Calculated properties

tetragonal LaPd₆Y (P4/mmm), neutral missing Y atom, 32 atoms per supercell by r²SCAN => density of states N(E) averaged over approximately E_F ± 0.4 eV 0.605 states/eV per atom
Mo3Se3I (R-3), neutral Mo interstitial, 28-atom cell by r²SCAN (remark: doubtful: the average over energy may be far from the value at the Fermi level itself, and can even change the other way) => density of states N(E) averaged over approximately E_F ± 0.4 eV 0.318 states/eV per atom
rhombohedral Al₄C₅Ti₂ (R-3m), neutral missing Ti atom, 33 atoms per supercell by OFR2 => density of states N(E) averaged over approximately E_F ± 0.4 eV 0.326 states/eV per atom
hexagonal CrN₄V₂W (P-6m2) by HSE06 => density of states N(E) averaged over approximately E_F ± 0.4 eV 0.397 states/eV per atom
tetragonal Au₆MgNi (P4/mmm), substitutional Ca impurity at the Mg site, site fraction 1/4 by r²SCAN => density of states N(E) averaged over approximately E_F ± 0.4 eV 0.473 states/eV per atom
monoclinic BaGeNiSi (Pm) by HSE06 => density of states N(E) averaged over approximately E_F ± 0.4 eV 0.430 states/eV per atom, BaNiGe₂–BaNiSi₂ mixing energy (Cmcm endmembers as reference) 5.549 meV atom⁻¹
monoclinic AuBaBiPtSb (P2₁/m) by LDA => density of states N(E) averaged over approximately E_F ± 0.4 eV 0.358 states/eV per atom
BaCa3Pd (Pm-3m) by HSE06 => density of states N(E) averaged over approximately E_F ± 0.4 eV 0.749 states/eV per atom
tetragonal Al₉NbTi₂ (I4/mmm) by HSE12 => density of states N(E) averaged over approximately E_F ± 0.4 eV 0.242 states/eV per atom
Pt9AlSn2 (P4/mmm) by HISS => density of states N(E) averaged over approximately E_F ± 0.4 eV 0.300 states/eV per atom
tetragonal Au₂BaBiIn (I-4m2), substitutional Cd impurity at the In site, site fraction 1/5 by optB88-vdW => density of states N(E) averaged over approximately E_F ± 0.4 eV 0.477 states/eV per atom
Y5Ge3C (P63/mcm), As substituting for Ge, 1 in 12 by LDA => density of states N(E) averaged over approximately E_F ± 0.4 eV 0.543 states/eV per atom